Simulation summary

r2SCAN gives titanium niobium oxide (space group P1) a nearest neighbours (Ti–O) of 1.74 Å and a nearest neighbours (Nb–O) of 1.77 Å.

r2SCAN gives In₃PtNa₄O₈ (space group C2/m) a nearest neighbours (Pt–O) of 2.08 Å, a nearest neighbours (In–O) of 2.16 Å and a nearest neighbours (Na–O) of 2.29 Å.

r2SCAN+rVV10 predicts that Bi₃NiTe (space group P2₁/m) has a nearest neighbours (Ni–Ni) of 2.66 Å, a nearest neighbours (Ni–Bi) of 2.70 Å and a nearest neighbours (Bi–Te) of 3.09 Å.

r2SCAN+rVV10 gives SbSO₄F₃ (space group P2₁2₁2₁) a nearest neighbours (S–O) of 1.41 Å and a nearest neighbours (Sb–F) of 1.85 Å.

r2SCAN predicts that Pt₅La₇ (space group C2/m) has a nearest neighbours (La–Pt) of 2.93 Å.

r2SCAN+U+rVV10 predicts that NiCu₂CsBr₈ (space group C2/m) has a nearest neighbours (Cu–Br) of 2.30 Å, a nearest neighbours (Ni–Br) of 2.52 Å and a nearest neighbours (Cs–Br) of 3.59 Å.

r2SCAN predicts that Rh₃BaSi₆ (space group Cmcm) has a nearest neighbours (Rh–Si) of 2.24 Å, a nearest neighbours (Si–Si) of 2.42 Å and a nearest neighbours (Ba–Si) of 3.20 Å.

r2SCAN gives InZn₃Sr₃ (space group C2/m) a nearest neighbours (Zn–Zn) of 2.55 Å, a nearest neighbours (Zn–In) of 2.80 Å and a nearest neighbours (Sr–Zn) of 3.28 Å.

r2SCAN+U gives CePO4 (space group P21/c) a nearest neighbours (P–O) of 1.53 Å and a nearest neighbours (Ce–O) of 2.45 Å.

r2SCAN+U+rVV10 predicts that Mn₃LiBr₈ (space group R3̄m) has a nearest neighbours (Mn–Br) of 2.63 Å and a nearest neighbours (Li–Br) of 2.68 Å.

r2SCAN gives Mn2CuSb3 (space group P-4m2) a nearest neighbours (Cu–Sb) of 2.71 Å, a nearest neighbours (Mn–Cu) of 2.81 Å and a nearest neighbours (Mn–Sb) of 2.81 Å.

r2SCAN gives PuCe₃Na₄S₈ (space group R3̄m) a nearest neighbours (Pu–S) of 2.83 Å, a nearest neighbours (Ce–S) of 2.86 Å and a nearest neighbours (Na–S) of 2.96 Å.

r2SCAN+rVV10 predicts that Ga₂Rb₂Te₃ (space group C2/m) has a nearest neighbours (Ga–Ga) of 2.44 Å, a nearest neighbours (Ga–Te) of 2.69 Å and a nearest neighbours (Rb–Te) of 3.52 Å.

r2SCAN+U gives IrFe₂Sr₃O₉ (space group P3̄m1) a nearest neighbours (Fe–O) of 1.91 Å, a nearest neighbours (Ir–O) of 1.92 Å and a nearest neighbours (Sr–O) of 2.76 Å.

r2SCAN+rVV10 gives C₁₆H₂₄MnN₆O₁₀S₄ (space group P1̄) a nearest neighbours (C–S) of 1.70 Å and a nearest neighbours (Mn–O) of 2.13 Å.

r2SCAN gives AlGa₂RuSc₃Ge₂ (space group Amm2) a nearest neighbours (Ru–Al) of 2.54 Å, a nearest neighbours (Ru–Ga) of 2.59 Å, a nearest neighbours (Al–Ge) of 2.60 Å and a nearest neighbours (Sc–Ru) of 2.77 Å.

r2SCAN+rVV10 predicts that Cs4RhO4 (space group I4/m) has a nearest neighbours (Rh–O) of 1.92 Å and a nearest neighbours (Cs–O) of 2.83 Å.

r2SCAN predicts that La4YAg5 (space group P4/mmm) has a nearest neighbours (Y–Ag) of 3.13 Å and a nearest neighbours (La–Ag) of 3.29 Å.

r2SCAN gives Pt₅Rh₂ (space group C2/m) a nearest neighbours (Pt–Pt) of 2.73 Å and a nearest neighbours (Rh–Pt) of 2.73 Å.

r2SCAN gives Sn₂Al₃FeZr₃ (space group P6̄2m) a nearest neighbours (Fe–Al) of 2.56 Å, a nearest neighbours (Zr–Fe) of 2.59 Å and a nearest neighbours (Al–Sn) of 2.80 Å.

r2SCAN+rVV10 predicts that C₂₉H₂₀CoN₂O₃P (space group C2) has a nearest neighbours (H–C) of 1.08 Å, a nearest neighbours (C–O) of 1.14 Å, a nearest neighbours (N–C) of 1.16 Å, a nearest neighbours (C–C) of 1.38 Å, a nearest neighbours (Co–C) of 1.77 Å and a nearest neighbours (C–P) of 1.79 Å.

r2SCAN+U predicts that WNi₂MgO₆ (space group R3) has a nearest neighbours (W–O) of 1.87 Å, a nearest neighbours (Mg–O) of 2.01 Å and a nearest neighbours (Ni–O) of 2.01 Å.

r2SCAN gives RhTaO4 (space group P2/c) a nearest neighbours (Ta–O) of 1.93 Å and a nearest neighbours (Rh–O) of 2.01 Å.

r2SCAN predicts that ZrNiPdAl (space group P63mc) has a nearest neighbours (Ni–Al) of 2.48 Å, a nearest neighbours (Pd–Al) of 2.55 Å and a nearest neighbours (Zr–Pd) of 2.78 Å.

r2SCAN+rVV10 gives C10H9O3N2Cl·H2O (space group P1) a nearest neighbours (H–O) of 0.98 Å, a nearest neighbours (H–N) of 1.02 Å, a nearest neighbours (C–H) of 1.08 Å, a nearest neighbours (C–O) of 1.23 Å, a nearest neighbours (C–N) of 1.28 Å and a nearest neighbours (C–C) of 1.38 Å.

r2SCAN gives Ga₆RhRu₅ (space group Immm) a nearest neighbours (Ru–Ga) of 2.58 Å and a nearest neighbours (Rh–Ga) of 2.61 Å.

r2SCAN predicts that Np₂CrNa₃N₆ (space group C2/m) has a nearest neighbours (Cr–N) of 2.15 Å, a nearest neighbours (Np–N) of 2.16 Å and a nearest neighbours (Na–N) of 2.53 Å.

r2SCAN gives Pd₄Mg₃As (space group R3̄m) a nearest neighbours (Pd–As) of 2.68 Å and a nearest neighbours (Mg–Pd) of 2.71 Å.

r2SCAN+rVV10 predicts that Ba2AuBi (space group Fm-3m) has a nearest neighbours (Ba–Au) of 3.58 Å and a nearest neighbours (Ba–Bi) of 3.58 Å.

r2SCAN gives LaPd6Zn (space group P4/mmm) a nearest neighbours (Pd–Pd) of 2.70 Å, a nearest neighbours (Pd–Zn) of 2.70 Å and a nearest neighbours (La–Pd) of 2.95 Å.

r2SCAN gives fcc cesium a nearest neighbours (Cs–Cs) of 5.60 Å.

r2SCAN predicts that IrNaK₂O₆ (space group Fm3̄m) has a nearest neighbours (Ir–O) of 1.84 Å, a nearest neighbours (Na–O) of 2.30 Å and a nearest neighbours (K–O) of 2.94 Å.